Calculated properties

Crystal; Space group; System; Theory; Remark; Result
monoclinic C4H8N2S2; C2/c; -; rVV10; -; formation enthalpy -0.02 eV per atom
orthorhombic ReMoSe4; Cmmm; -; r2SCAN+rVV10; -; electronic density of states near the Fermi level (within about 0.2 eV) 0.616 states/eV per atom
trigonal Au5In4Bi; P3m1; -; vdW-DF-C09; doubtful: it includes the strain energy of another functional's geometry; formation enthalpy -0.01 eV per atom
orthorhombic CdZn4S2Se3; Imm2; -; PET-OMat-S (machine-learned potential); without LO-TO splitting; highest-frequency Γ mode without LO–TO splitting 297 cm^-1
orthorhombic Li2HgBr4; Fmm2; -; PET-OMAD-S (machine-learned potential); -; volume 28.4 A^3/atom
tetragonal selenious anhydride; P4_2/mbc; -1.2% uniaxial strain along [100]; rev-vdW-DF2; -; "median ħω of optical transitions 6.198 eV; strain energy per atom 0.212 meV/atom; σ (uniaxial, tension positive) -0.234 GPa"
trigonal ordered ZrS0.2Se1.8; P3m1; at 3 GPa; HISS; -; calculated lowest direct bandgap 1.776 eV
rhombohedral CsMoBr6; R-3m; -; LAK; doubtful: it includes the strain energy of another functional's geometry; formation enthalpy -1.16 eV per atom